compound & system & theory & remark & transition-state Ru–N distance (reacting atoms) [Å] & shortest reacting Ru–C distance at the TS (of 5) [Å] & reacting Ru-C distance at the transition state, longest of 5 [Å] & reacting Ru···Ru separation at the saddle point [Å] \\
\hline
Ru(0001) (clean surface) & reaction Ru(EtCp)(NC4H4) → Ru(EtCp)* + NC4H4* (Ru(EtCp)(NC4H4) = (ethylcyclopentadienyl)(pyrrolyl)ruthenium) at a full inhibitor layer of acetylacetone (enol) (bound by Hacac → C5H7O2* + ½ H2; 2.5 per nm²), less one molecule per cell,, 1.57 nm² cell & r2SCAN+rVV10 & the inhibitors move aside, over an unknown barrier & 3.11 & 2.92 & 4.38 & 2.76 \\